Crystal; Symmetry; Method; Calculated band gap [eV]; measured
BeZnSnAs2Po; #156; r2SCAN+rVV10; 0.00; -
LaScCo2C2; #4; GGA-PBEsol; 0.00; -
RbBaLuSeO6; #216; HSE06 hybrid DFT; 3.47; -
disilicon tritelluride; #1; HSE06 hybrid DFT; 2.04; Si2Te3 (hexagonal, P-31c): band gap 1.89 eV
BeAlAsTe; #31; HSE06 hybrid DFT; 2.28; -
Ta3N4; #38; r2SCAN meta-GGA; 0.00; -
CaY2O4; #227; r2SCANh; 5.66; -
WOSe; #11; r2SCAN+rVV10; 0.00; -